Q: What does LDA give for MgSn2 (No. 155)?
A: The mean atomic volume is 24.3 Å³/atom.

Q: What does r²SCAN give for GaAl4PSb4 (R3m)?
A: The mean atomic volume is 27.4 Å³/atom.

Task: estimate the r²SCAN+SOC result for Ta4WMo (Amm2).
Answer: mean atomic volume 17.2 Å³/atom

Q: What does PET-OMat-S (machine-learned potential) give for Co2HfGe2 (I4/mmm)?
A: The mean atomic volume is 14.5 Å³/atom.

Q: What does SevenNet-l3i5 (machine-learned potential) give for ScInN2 (No. 115) (+1.5% uniaxial strain along [001])?
A: The mean atomic volume is 15.3 Å³/atom.

Q: What does HSE06 give for Ti2Pt2InBi (No. 122)?
A: The mean atomic volume is 20.3 Å³/atom.

Q: What does SG4 give for AgCd2GaO4 (Pmn21)?
A: The mean atomic volume is 14.8 Å³/atom.

Q: What does r²SCAN give for ZrFe4Au (F-43m) (-1% biaxial strain in the (001) plane)?
A: The mean atomic volume is 14.0 Å³/atom.